crystal & case & theory & remark & result \\
\hline
amorphous Ga2O3 & Ga atom (bonded to 5 O; 3.07 Å from the defect) at an O vacancy (charge +2; the missing O was bonded to 3 Ga; nearest metals Ga at 2.4 Å, Ga at 2.5 Å, Ga at 2.7 Å, Ga at 3.1 Å and Ga at 3.7 Å) & LAK on r2SCAN geometries & such values missed their lab check; a learned potential made the glass; includes a lasting rearrangement of the glass & quadrupole coupling C_Q of ⁷¹Ga -28.5 MHz \\
amorphous In-Ga oxide (In:Ga = 1:5) & Ga atom (bonded to 4 O at 1.82 to 1.86 Å), defect-free, quenched sample 6 & DFT-r2SCAN & such values missed their lab check; a learned potential made the glass & quadrupole coupling C_Q of ⁷¹Ga 11.3 MHz; field-gradient asymmetry η 0.71 \\